crystal, system, functional, remark, result
amorphous gallium-zinc oxide (1:1 Ga:Zn), "H atom (of a hydroxyl; nearest O at 0.984 and 1.69 Å; its O has Ga at 1.93 Å (which has 5 O), Zn at 2.04 Å (5 O)) at interstitial H (charge -1; as a hydroxyl; nearest metals Zn at 2.6 Å, Ga at 2.6 Å, Zn at 2.7 Å, Zn at 2.8 Å and Ga at 2.9 Å)", HSE06 on r2SCAN geometries, "such values missed their lab check, which had only other elements; a learned potential made the glass; metals trap two of the electrons", nuclear quadrupole coupling constant C_Q of ²H 0.230 MHz; asymmetry parameter η of the electric field gradient tensor 0.05
the reaction Rh(hfac)(CO)2* → Rh(CF3C(O)CC(CF3)O)(CO)2* + H* on Rh(211) precovered with 1.1 hfac per nm², "1.78 nm² cell, hfac: hexafluoroacetylacetonate", harmonic transition-state theory on RPBE//rev-vdW-DF2, "a lower path, on which other bonds change too, may exist; may be too fast, as any rise to the separated fragments isn't counted", "log10 of the reactive sticking probability at 300 °C, assuming no blocking by the layer -25.7"